Calculated properties

According to DFT-r2SCAN, Mg2PtZn3 (space group R-3m) has a mean Bader charge on magnesium atoms of 1.58 e, a mean Bader charge on platinum atoms of -2.11 e and a mean Bader charge on zinc atoms of -0.35 e.
According to DFT-r2SCAN, Cs3AuF6 (space group P4/mnc, #128) has an energy above the convex hull of 15 meV per atom, an E_coh of 3.38 eV atom⁻¹, a density ρ of 5.23 g/cm³ and a formation enthalpy with spin-orbit coupling of -2.319 eV atom⁻¹.